Calculated properties

* (010) CuIn$_{3}$ surface in P2$_{1}$/m, 7.9 Å thick: HSE (remark: doubtful: it includes the strain energy of another functional's geometry) surface energy γ 0.64 J/m^2
* HfCoIn$_{5}$ in P4/mmm: HSE N(E) within ~0.4 eV of E$_{F}$ 0.356 states/eV per atom
* TaNi4Al5 in P4/mmm, (101) surface, 11.2 Å film: HISS+SOC theoretical VBM–CBM gap 0.00 eV
* Rb$_{2}$OsO$_{4}$ in I$\bar{4}$2m: r²SCAN cell volume per atom 24.8 Å^3/atom
* (101) FePt$_{2}$ surface in I4/mmm, 13.2 Å thick: GGA-PBEsol average nearest-neighbour interatomic distance 2.581 Å, slab thickness between the outermost nuclei 12.15 Å, shortest interatomic distance 2.542 Å
* Ni$_{3}$Zn$_{3}$Ga in R$\bar{3}$m, Hg incorporated on the Ga sublattice, 1-in-4 replacement: r2SCAN+SOC substitution energy 0.95 eV
* BaMnS2O8 in P321: BEEF-vdW highest spin magnetic moment among all atomic sites 4.567 Bohr magnetons
* RbCl2F in Cm, (010) surface, 9.2 Å film: GAM electron affinity (EA) 3.47 eV
* Ge4SnSiN8 in R3m: PBEsol+D3(BJ) theoretical VBM–CBM gap 1.47 eV
* BaBi$_{2}$O$_{4}$ in R$\bar{3}$m, 2D sheet, N = 3 layers: rVV10 electron affinity (EA) 2.46 eV
* PdAu$_{6}$Sn in P$\bar{6}$m2: GGA-PBEsol N(E) within ~0.4 eV of E$_{F}$ 0.325 states/eV per atom
* CsRbOsO$_{4}$ in I$\bar{4}$: r²SCAN unit-cell parameter a 6.707 Å, lattice parameter c 8.366 Å